{"compound": "gas-phase oxidative addition Ru(CH3)Cp(CO) + CH3OH → RuH(CH3O)(CH3)Cp(CO)", "method": "ωB97X-D3(BJ)", "remark": "the path may end in a higher isomer of the product", "Hirshfeld charge on Ru in the product [e]": 0.44}